| Crystal | Space group | System | Theory | Remark | Result |
|---|---|---|---|---|---|
| AuLaSrSi$_{3}$ | Fmmm, orthorhombic | - | r2SCAN | - | zz component of the Au electric-field-gradient tensor in its principal axis system 20.0 ×10²¹ V/m²; quadrupole asymmetry parameter for gold 0.13; abs(C$_{Q}$) for Au 264 MHz; highest pure quadrupole resonance frequency of gold 132 MHz |
| Sn$_{4}$SrTe$_{5}$ | Immm, orthorhombic | negative charge carriers (e⁻) | r2SCAN+SOC | The undoped crystal's own electrons and holes change the coefficient by 10 μV/K or more up to 10¹⁸ per cm³ at 600 K and up to 10¹⁹ at 900 K, and the second set's often at heavier doping and lower temperature too. Those values hang on the gap, and on giving electrons and holes the same relaxation time. r2SCAN usually makes a gap too narrow. HSE06 gives these bands a gap of 0.48 eV | maximum S²σ/τ at 300 K for abs(S) ≥ 100 μV/K 15 ×10¹⁰ W/(m K² s); maximum S²σ/τ at 600 K for abs(S) ≥ 100 μV/K 61 ×10¹⁰ W/(m K² s) |
| delafossite FeCuO$_{2}$ | - | - | HSE06 | - | computed minimum direct band gap 1.85 eV |
| alpha-Bi$_{2}$O$_{3}$ | - | Pb atom occupying a Bi lattice site (Pb$_{\mathrm{Bi}}$), Wyckoff position 4e (0.02, 0.18, 0.36), at the chemical potential limit most favorable to the defect | r2SCAN with HSE06 band edges | - | ΔE$_{f}$(q = +1) with the Fermi energy at the VBM -0.09 eV |